First-principles data

At the HSE06 on r²SCAN+rVV10 geometries level, an α-In2Se3-type monolayer of AlInSSe2 (Se-Al-S-In-Se from the bottom) (the polar form is the one with its fourfold metal below, uniform polarization reversal at fixed lattice) (remark: not checked against measurements; may be much lower on another path; not at this method's own saddle) shows a switching barrier from the polar form of 363.63 meV per 5-atom cell.